compound & symmetry & system & functional & result \\
\hline
tetragonal Ca-Ag-Sn compound Ca2Ag2Sn & P4/mbm & recoil-free γ-ray resonance absorption by tin-119 & DFT (r2SCAN) & isomer shift against CaSnO3 or SnO2 (Sn) 2.04 mm/s; quadrupole splitting (Sn) -0.57 mm/s; field gradient Vzz (Sn) 6.86 ×10²¹ V/m²; field gradient's asymmetry (Sn) 0.00 \\
CrSnF4 & C2/c & 119Sn Mössbauer spectrum & DFT (r2SCAN) & isomer shift against CaSnO3 or SnO2 (Sn) 4.64 mm/s; quadrupole splitting (Sn) 0.21 mm/s; field gradient Vzz (Sn) -2.30 ×10²¹ V/m²; field gradient's asymmetry (Sn) 0.79 \\
orthorhombic SrSnOTe & Pnma & recoil-free γ-ray resonance absorption by tin-119 & r²SCAN+rVV10 & isomer shift against CaSnO3 or SnO2 (Sn) 2.93 mm/s; quadrupole splitting (Sn) 2.20 mm/s; field gradient Vzz (Sn) -26.5 ×10²¹ V/m²; field gradient's asymmetry (Sn) 0.04 \\
hexagonal Zr-Ag-Sn compound Zr5AgSn3 & P6_3/mcm & recoil-free γ-ray resonance absorption by tin-119 & DFT (r2SCAN) & isomer shift against CaSnO3 or SnO2 (Sn) 1.68 mm/s; quadrupole splitting (Sn) -0.50 mm/s; field gradient Vzz (Sn) 5.51 ×10²¹ V/m²; field gradient's asymmetry (Sn) 0.78 \\
triclinic iron gallium tin oxide FeGa2SnO6 & P1 & recoil-free γ-ray resonance absorption by tin-119 & DFT (r2SCAN) & isomer shift against CaSnO3 or SnO2 (Sn) 0.29 mm/s; quadrupole splitting (Sn) -0.36 mm/s; field gradient Vzz (Sn) 4.29 ×10²¹ V/m²; field gradient's asymmetry (Sn) 0.24 \\
Ga5AlSn & P4/mmm & 119Sn Mössbauer spectrum & DFT (r2SCAN) & isomer shift against CaSnO3 or SnO2 (Sn) 2.53 mm/s; quadrupole splitting (Sn) 0.16 mm/s; field gradient Vzz (Sn) -1.98 ×10²¹ V/m²; field gradient's asymmetry (Sn) 0.00 \\
monoclinic C6H5O3PSn (tin(II) phenylphosphonate) & Cc & recoil-free γ-ray resonance absorption by tin-119 & r²SCAN+rVV10 & isomer shift against CaSnO3 or SnO2 (Sn) 3.16 mm/s; quadrupole splitting (Sn) 2.11 mm/s; field gradient Vzz (Sn) -25.2 ×10²¹ V/m²; field gradient's asymmetry (Sn) 0.25 \\
cubic Hf-Ta-Sn compound Hf6TaSn & Pm-3 & recoil-free γ-ray resonance absorption by tin-119 & DFT (r2SCAN) & isomer shift against CaSnO3 or SnO2 (Sn) 1.53 mm/s; quadrupole splitting (Sn) 0.00 mm/s \\
rhombohedral Na-Ba-Sr-Sn compound Na2BaSr2Sn2 & R-3m & recoil-free γ-ray resonance absorption by tin-119 & DFT (r2SCAN) & isomer shift against CaSnO3 or SnO2 (Sn) 1.83 mm/s; quadrupole splitting (Sn) -0.21 mm/s; field gradient Vzz (Sn) 2.54 ×10²¹ V/m²; field gradient's asymmetry (Sn) 0.00 \\
orthorhombic CaNiSnO(PO4)2 & Pnma & recoil-free γ-ray resonance absorption by tin-119 & DFT (r2SCAN) & isomer shift against CaSnO3 or SnO2 (Sn) 0.07 mm/s; quadrupole splitting (Sn) 1.28 mm/s; field gradient Vzz (Sn) -15.3 ×10²¹ V/m²; field gradient's asymmetry (Sn) 0.23 \\
monoclinic yttrium silver tin sulfide YAg2SnS4 & P2/m & recoil-free γ-ray resonance absorption by tin-119 & DFT (r2SCAN) & isomer shift against CaSnO3 or SnO2 (Sn) 2.79 mm/s; quadrupole splitting (Sn) -0.16 mm/s; field gradient Vzz (Sn) 1.75 ×10²¹ V/m²; field gradient's asymmetry (Sn) 0.73 \\
rhombohedral Cs-Au-Sn compound Cs4Au7Sn2 & R-3m & recoil-free γ-ray resonance absorption by tin-119 & DFT (r2SCAN) & isomer shift against CaSnO3 or SnO2 (Sn) 1.84 mm/s; quadrupole splitting (Sn) -0.59 mm/s; field gradient Vzz (Sn) 7.17 ×10²¹ V/m²; field gradient's asymmetry (Sn) 0.00 \\
tetragonal MnSnGeO6 & P4_2nm & recoil-free γ-ray resonance absorption by tin-119 & DFT (r2SCAN) & isomer shift against CaSnO3 or SnO2 (Sn) 0.07 mm/s; quadrupole splitting (Sn) 0.47 mm/s; field gradient Vzz (Sn) -4.94 ×10²¹ V/m²; field gradient's asymmetry (Sn) 0.95 \\
Fe3SnV2(PO4)6 & P1 & 119Sn Mössbauer spectrum & DFT (r2SCAN) & isomer shift against CaSnO3 or SnO2 (Sn) -0.22 mm/s; quadrupole splitting (Sn) -0.18 mm/s; field gradient Vzz (Sn) 2.09 ×10²¹ V/m²; field gradient's asymmetry (Sn) 0.62 \\
SnVSe2 & P63/mmc & 119Sn Mössbauer spectrum & DFT (r2SCAN) & isomer shift against CaSnO3 or SnO2 (Sn) 3.10 mm/s; quadrupole splitting (Sn) -1.07 mm/s; field gradient Vzz (Sn) 12.9 ×10²¹ V/m²; field gradient's asymmetry (Sn) 0.08 \\
tetragonal Hf-Ni-Sn compound Hf4Ni15Sn & P4/mmm & recoil-free γ-ray resonance absorption by tin-119 & DFT (r2SCAN) & isomer shift against CaSnO3 or SnO2 (Sn) 1.38 mm/s; quadrupole splitting (Sn) -0.15 mm/s; field gradient Vzz (Sn) 1.76 ×10²¹ V/m²; field gradient's asymmetry (Sn) 0.00 \\